First-principles data

| Crystal | Space group | Method | Mean atomic volume [Å³/atom] |
|---|---|---|---|
| CGa4Cl6O | R3m | rVV10 | 25.4 |
| ordered Cd0.25Zn0.75S | P-4m2 | PET-OMAD-S (machine-learned potential) | 20.5 |